Calculated properties

Compound & Space group & System & Method & Remark & Electron band mass [m₀] \\
\hline
AlSiO3 & No. 162 & (0001) biaxial strain, ε = +1.5% & HSE06 & - & 1.02 \\
MgPb2SeTe2 & Immm & - & WC & - & 0.23 \\
Rb4HfSe4 & No. 121 & - & r²SCAN & - & 0.57 \\
Mg2Sc2O5 & No. 194 & - & mTASK & - & 0.77 \\
LuSiO & R-3m & - & HSE06 & doubtful & 0.27 \\
MgBeZn4Se6 & No. 156 & - & SCAN+rVV10 & - & 0.15 \\
NaCaInF6 & P3 & - & MVS & - & 0.59 \\
CH3Cl3Sn & Pnma & at 2 GPa & rVV10 & - & 0.63 \\
MgCd2ZnTe4 & P-42m & - & PBEsol & - & 0.09 \\
CdHgZn2Te4 & No. 6 & (001) biaxial strain, ε = +2.4% & GLLB-SC & - & 0.05 \\
Pb2Zn2Se3Te & No. 5 & - & PBEsol & - & 0.43 \\
Mg2HgS2Te & Cmc21 & - & PBEsol & - & 0.18 \\
CdZn5Se2Te4 & No. 156 & lattice fixed to that of MgZn5Se2Te4 & PBEsol & doubtful: the gap is so narrow that the bands may be inverted & 0.08 \\
Ba8Sn3GeP8 & P1 & - & PBEsol & - & 0.45 \\
C4H11NO2Se & Pmn21 & - & r²SCAN+rVV10 & - & 1.00 \\
LaSn2NbO6 & No. 148 & - & r²SCAN & - & 0.94 \\
SrHfTeO6 & P312 & - & r²SCAN & - & 0.54 \\
Sr2TaNO3 & Immm & at 4 GPa & PBEsol & doubtful & 0.23 \\
CS2 & No. 64 & at 4 GPa & TASK & - & 0.90 \\
MnSnF6 & No. 2 & - & PBEsol+U & - & 0.65 \\
In3Al4As6Sb & No. 44 & lattice fixed to that of Ga3Al4As6Sb & PBEsol & - & 0.11 \\
Ag5Se2Cl & No. 12 & - & PBEsol & doubtful: it relaxed to a cell whose proportions differ from the given one's by over 8% & 0.22 \\
GeSi5 & No. 21 & - & SG4 & doubtful: the gap is so narrow that the bands may be inverted & 0.31 \\
karrooite (MgTi2O5) & No. 63 & +5.4% shear deformation between [010] and [100] & r²SCAN & doubtful & 1.89 \\
CsLiInBi & No. 160 & - & r²SCAN & doubtful & 0.35 \\
HgMg4S3Se2 & Imm2 & - & PBEsol & - & 0.21 \\
Ga2AlPAs2 & No. 44 & - & rSCAN & doubtful & 0.36 \\
Bi2GeO5 & No. 36 & (100) biaxial strain, ε = -2% & r²SCAN & - & 0.51 \\
InAlS3 & No. 161 & - & mBJ & - & 0.21 \\
SrAl2O4 & No. 4 & (100) biaxial strain, ε = -0.5% & PBEsol & - & 0.41 \\
Cd3BeSe4 & No. 160 & - & PBEsol & - & 0.09 \\
NiHgF6 & R-3 & - & WC & doubtful & 2.33 \\